Computed values

[DFT (LDA)] TaMoRuCo2Rh3 (Pm) (remark: doubtful: it includes the strain energy of another functional's geometry): energy of mixing from TaMoRuCo5 and TaMoRuRh5 in the Amm2 structure = 34.77 meV/atom